crystal  system  functional  remark  standard deviation over sites of the formation energy (charge 0) [eV]
O-vacancy defect in amorphous InGaZnO$_4$  E$_F$ − E$_{CBM}$ = 0, Δμ = 0 with respect to ½O$_2$  HSE06  a learned potential made the glass; not checked against measurements; some of its traps are shallow in r2SCAN, and may ionise in a larger cell  0.47